an isolated pair of neutral Li and Pb atoms, lowest electronic state found, relative to the separate atoms by scalar-relativistic Hartree-Fock (remark: not checked against measurements) => interaction energy (0.125 Å apart) 10063.0 eV, interaction energy (0.15 Å apart) 7138.2 eV, interaction energy (0.2 Å apart) 3974.2 eV, interaction energy (0.25 Å apart) 2467.0 eV, interaction energy (0.3 Å apart) 1639.8 eV, interaction energy (0.35 Å apart) 1130.1 eV
aqueous equilibrium [Ru(SO4)(H2O)5]⁺ + SO4²⁻ ⇌ [Ru(SO4)2(H2O)4]⁻ + H2O, ligand, in any protonation state: sulfate by r²SCAN-D4/SMD//B3LYP-D4 with no outer waters (remark: the same calculation in ωB97M-V/SMD missed its lab check; the method's mean absolute error on like measurements is 8.8 log units) => log10 of the binding constant at 25 °C 16.7
monoclinic HfO₂, Si_Hf center, energetically preferred configuration in each charge state by DD-r²SCAN (remark: the supercell may bias an open shell's anisotropy; not checked against measurements) => lowest principal value of the elastic dipole (positive if it expands the crystal) (charge -1, Fermi level at the valence band top) -0.5 eV, middle principal value of the elastic dipole (positive if it expands the crystal) (charge -1, Fermi level at the valence band top) 6.4 eV, highest principal value of the elastic dipole (positive if it expands the crystal) (charge -1, Fermi level at the valence band top) 9.3 eV
short-circuited metal-ferroelectric-metal stack of orthorhombic Pca2_1 ZrO₂(001) with VO₂-terminated SrVO₃(001) on both sides, 8 cation planes thick, cubic perovskite SrVO3 strained to fit the film, abrupt single-domain model, polarization counted from cubic fluorite by r²SCAN+rVV10 (remark: not checked against measurements; the electrode is strained by up to 6.3%; an electrode reconstructed; sensitive to spin) => electric displacement field in the film's middle 71.4 μC/cm²
clean Si₀.₅Ge₀.₅(100)-p(2×2) with buckled dimers, C atom (bonded to 3 F and C; one of 2 alike) of intact adsorbed hexafluoroacetylacetone (enol), areal coverage of 0.82 per square nanometer by HSE06 ΔSCF on r²SCAN+rVV10 geometries (remark: its lab check passed, but had no case like this; one random arrangement of the alloy; less sure, as electrons probably drifted into a level that the hole pulls down) => core-level C 1s binding energy (from the vacuum level of the adsorbate-free surface, calibrated to one measured line) 297.07 eV
W (space group Im-3m), in shear on (123) along [11-1], other stresses relaxed by r²SCAN => true shear stress (at 21% shear strain) 21.3 GPa, true shear stress (at 22.5% shear strain) 21.5 GPa, true shear stress (at 24.5% shear strain) 21.2 GPa, true shear stress (at 28% shear strain) 17.6 GPa
unsupported 6-cation-layer (001) slab cleaved from ferroelectric o-HfO₂ (Pca21), polar axis c, 1×2 cell, with 2 × (OH⁻ added on the positive face and H⁺ added on the negative face), doped with 1 La for Hf and 1 F for O per 52 Å² cell, dopants in the outermost cation layer at the polarization's negative face by r²SCAN on r²SCAN+rVV10 geometries (remark: the same calculation in r2SCAN+rVV10 missed its lab check) => segregation energy from the film's middle (negative if favorable) -2.003 eV per La
Ru(0001), with a quarter layer of O in hcp hollows (2×2), N atom (bonded to 2 C and Zr, and to Ru of the surface) of intact adsorbed ZrCp(NMe2)3, coverage 0.99 per nm² by r²SCAN ΔSCF on r²SCAN+rVV10 geometries (remark: its lab check passed, but had no case like this) => core-level N 1s binding energy (from the Fermi level, calibrated to one measured line) 397.95 eV
orthorhombic (Pca2_1) Hf₀.₅Zr₀.₅O₂(111) ferroelectric capacitor with Ru(0001) electrodes at zero bias, 6 cation planes thick, ordered alloy, hcp Ru strained to fit the film, abrupt single-domain model, polarization counted from cubic fluorite, with 1/2 O added and 1/2 H added for each outermost cation at its top interface, at the top electrode by LDA on r²SCAN+rVV10 geometries (remark: the same calculation in r2SCAN+rVV10 missed its lab check; includes any change in the interface's bonding) => change in the electron barrier on polarization switching (pointing away from the electrode minus toward it) -0.27 eV
gallium nitride (GaN) (space group P6₃mc), wurtzite, uniaxial tension along [101̄0], all other stress components relaxed by GGA-PBEsol (remark: not checked against measurements) => engineering tensile strain at the peak stress 18.8 %
aqueous conversion of [CoCl3(H2O)3]⁻ (distorted octahedral, quartet) to [CoCl3(H2O)2]⁻ (trigonal bipyramidal, quartet), H₂O(l) used to balance the equation by LC-ωPBE-D3(BJ)/SMD//B3LYP-D4 with no outer waters (remark: not checked against measurements) => standard Gibbs energy change at 25 °C -11.3 kJ/mol
bare Co(0001) surface, reaction Ru(EtCp)2 → C14H17Ru* + H* (by C-H scission; Ru(EtCp)2 = bis(ethylcyclopentadienyl)ruthenium) at a full inhibitor layer of ethanol (bound by EtOH → C2H5O* + ½ H2; 5.4 per nm²), less one molecule per cell,, supercell area of 1.47 nm² by r²SCAN+rVV10 (remark: an unconfirmed saddle; the reference layer relaxed to a lower form) => reacting C-H distance at the transition state 1.57 Å, reacting H-Co distance at the transition state 1.57 Å, reacting C-Co distance at the transition state 2.17 Å
Mo substituting for Al at the Σ3 (111)[1-10] symmetric tilt grain boundary in CsCl-type NiAl, substituting for Al 1.8 Å from the boundary plane, one solute atom per 0.57 nm² by r²SCAN (remark: not checked against measurements) => segregation energy from a substitutional site in bulk NiAl (negative if bound) -0.57 eV
low-density amorphous InGaZnO₄ (4.75 g/cm³), O atom (bonded to 1 Ga and 2 Zn at 1.80 to 1.97 Å), pristine structure from quench run 1 by LAK on r²SCAN geometries (remark: such values missed their lab check; a learned potential made the glass) => quadrupole coupling C_Q of ¹⁷O -4.94 MHz
alpha-TeO2 (space group P41212), Cr on Te's site by DD-RSH-CAM => distance from the Cr atom to its nearest neighbour, O (charge -1) 1.82 Å, displacement of the Cr atom from the lattice site (charge -1) 0.22 Å, distance from the Cr atom to its nearest neighbour, O (charge -2) 2.00 Å, displacement of the Cr atom from the lattice site (charge -2) 0.28 Å
TiO₂:Al,Li (rutile, 1 Al_Ti + 1 Li_i in 16 f.u.), most stable configuration found, cell and ions fully relaxed, Cm symmetry by HSE06 on r²SCAN+rVV10 geometries (remark: not checked against measurements; the rutile cell can't hold a distortion that may lower it) => computed band gap 3.50 eV